Computed values

According to LDA, V2Ir3Ga (space group P4/mmm) (remark: doubtful: it includes the strain energy of another functional's geometry) has an E_f of -0.47 eV atom⁻¹.

According to r2SCAN+rVV10, Ti4NiPd (space group P4/mmm) has an E_f of -0.38 eV atom⁻¹.

According to r2SCAN, MnPt3Ga2 (space group P-3m1) (remark: not the ground state) has an E_f of -0.65 eV atom⁻¹.

At the LAK level, TiMoCo2 (space group Cmmm) shows an E_f of 0.19 eV atom⁻¹.

According to HSE06, PtZn2Cu4 (space group I4/mmm) has an E_f of -0.21 eV atom⁻¹.

At the PBEsol level, ScZrRh2 (space group Fm-3m) shows an E_f of -0.88 eV atom⁻¹.

At the HSE06 level, MgCd3S4 (space group C2/m) shows an E_f of -0.87 eV atom⁻¹.

At the LAK level, NaKBr2 (space group Fm-3m) shows an E_f of -1.89 eV atom⁻¹.

According to PBEsol, MgCdZn2S4 (space group I-4) has an E_f of -0.92 eV atom⁻¹.

At the vdW-DF-cx level, Ca2AgSi (space group Fm-3m) shows an E_f of -0.41 eV atom⁻¹.

At the PBEsol level, InGa2Al3As6 (space group P3m1) shows an E_f of -0.33 eV atom⁻¹.

At the optB88-vdW level, ZrNbRu2 (space group P4/mmm) shows an E_f of -0.43 eV atom⁻¹.

At the r2SCAN+rVV10 level, MgLaAgSi2 (space group I-4m2) shows an E_f of -0.52 eV atom⁻¹.

At the r2SCAN+SOC level, NbPt2 (space group Immm) shows an E_f of -0.75 eV atom⁻¹.

According to PET-OMat-S (machine-learned potential), YPtSb (space group F-43m) has an E_f of -1.21 eV atom⁻¹.

At the RPA@r2SCAN level, TiPtNiAl (space group F-43m) shows an E_f of -0.78 eV atom⁻¹.

At the optB88-vdW level, BaPdSb2 (space group Cmcm) (remark: doubtful: it includes the strain energy of another functional's geometry) shows an E_f of -0.69 eV atom⁻¹.

At the r2SCAN level, In3AuP4 (space group I-42m) shows an E_f of -0.12 eV atom⁻¹.

According to r2SCAN+D3(BJ), W2NbS3Se3 (space group Cm) has an E_f of -0.91 eV atom⁻¹.

At the LDA level, Mg2CdZnO4 (space group R-3m) shows an E_f of -2.43 eV atom⁻¹.

At the PBEsol level, Zr4AsO2S (space group P-6m2) shows an E_f of -1.88 eV atom⁻¹.

At the PBEsol level, Hg7Se2Te5 (space group R3m) shows an E_f of -0.15 eV atom⁻¹.

At the rev-vdW-DF2 level, r-BS (space group R-3m) shows an E_f of -0.52 eV atom⁻¹.

At the PBEsol+D3(BJ) level, Na5PS (space group P4/mmm) shows an E_f of -0.70 eV atom⁻¹.